Simulation summary

α-cristobalite SiO₂(101) with a single-silanol density of 4.9 nm⁻², band of the antisymmetric Si-Cl stretch of Cl bonded to Si (3 modes per cell) at the reacting site after the step O-SiMe3* + Si2Cl6 → O-Si(SiCl3)Cl2* + SiMe3Cl (earlier: SiMe3(NMe2) binds at O-H and loses NMe2 as HNMe2; SiCl3 = trichlorosilyl), 1.6 nm² cell by DFT-PBEsol (remark: such values missed their lab check in r2SCAN+rVV10; the product may have lower forms) -> intensity-weighted average harmonic wavenumber 584 cm-1